Simulation summary

DFT-r2SCAN predicts that ScPdZnAl (F-43m) has an interband imaginary permittivity ε″ at 3 eV of 8.6 and an interband imaginary permittivity ε″ at 5 eV of 9.7. DFT-r2SCAN gives Sr₂PtSn₆ (Amm2, No. 38) an interband imaginary permittivity ε″ at 3 eV of 12 and an interband imaginary permittivity ε″ at 5 eV of 7.3. DFT-r2SCAN predicts that Y₂Pd₃GaSn₄ (P4̄m2, No. 115) has an interband imaginary permittivity ε″ at 0.5 eV of 45, an interband imaginary permittivity ε″ at 0.75 eV of 34, an interband imaginary permittivity ε″ at 1 eV of 25, an interband imaginary permittivity ε″ at 1.25 eV of 22, an interband imaginary permittivity ε″ at 1.5 eV of 24 and an interband imaginary permittivity ε″ at 2 eV of 23. DFT-r2SCAN gives La₂Pd₃AuAs₄ (P4̄m2, No. 115) an interband imaginary permittivity ε″ at 0.5 eV of 52, an interband imaginary permittivity ε″ at 0.75 eV of 39, an interband imaginary permittivity ε″ at 1 eV of 33, an interband imaginary permittivity ε″ at 1.25 eV of 19, an interband imaginary permittivity ε″ at 1.5 eV of 14 and an interband imaginary permittivity ε″ at 2 eV of 15. DFT-r2SCAN predicts that Tm₂RuB₆ (Pbam, No. 55) has an interband imaginary permittivity ε″ at 0.5 eV of 13, an interband imaginary permittivity ε″ at 0.75 eV of 8.3, an interband imaginary permittivity ε″ at 1 eV of 11, an interband imaginary permittivity ε″ at 1.25 eV of 12, an interband imaginary permittivity ε″ at 1.5 eV of 15 and an interband imaginary permittivity ε″ at 2 eV of 18. DFT-r2SCAN gives Ti₃N₂ (R3̄c, No. 167) an interband imaginary permittivity ε″ at 3 eV of 15 and an interband imaginary permittivity ε″ at 5 eV of 8.3. DFT-r2SCAN gives IrPd₂Zn₄ (I4/mmm, No. 139) an interband imaginary permittivity ε″ at 0.5 eV of 20, an interband imaginary permittivity ε″ at 0.75 eV of 15, an interband imaginary permittivity ε″ at 1 eV of 12, an interband imaginary permittivity ε″ at 1.25 eV of 18, an interband imaginary permittivity ε″ at 1.5 eV of 18 and an interband imaginary permittivity ε″ at 2 eV of 15. DFT-r2SCAN gives Zr₃Ni₃Zn (Cmcm, No. 63) an interband imaginary permittivity ε″ at 0.5 eV of 105, an interband imaginary permittivity ε″ at 0.75 eV of 57, an interband imaginary permittivity ε″ at 1 eV of 42, an interband imaginary permittivity ε″ at 1.25 eV of 34, an interband imaginary permittivity ε″ at 1.5 eV of 27 and an interband imaginary permittivity ε″ at 2 eV of 19. DFT-r2SCAN predicts that Zr₃MoAl₈ (R3m, No. 160) has an interband imaginary permittivity ε″ at 3 eV of 19 and an interband imaginary permittivity ε″ at 5 eV of 12. DFT-r2SCAN gives V2CuSb3 (P-4m2) an interband imaginary permittivity ε″ at 3 eV of 22 and an interband imaginary permittivity ε″ at 5 eV of 12. DFT-r2SCAN gives SrPtGa₆ (P4/mmm, No. 123) an interband imaginary permittivity ε″ at 0.5 eV of 65, an interband imaginary permittivity ε″ at 0.75 eV of 50, an interband imaginary permittivity ε″ at 1 eV of 37, an interband imaginary permittivity ε″ at 1.25 eV of 26, an interband imaginary permittivity ε″ at 1.5 eV of 19 and an interband imaginary permittivity ε″ at 2 eV of 18. DFT-r2SCAN predicts that Ca₂AgAu₃Ge₄ (P4̄m2, No. 115) has an interband imaginary permittivity ε″ at 3 eV of 11 and an interband imaginary permittivity ε″ at 5 eV of 6.3.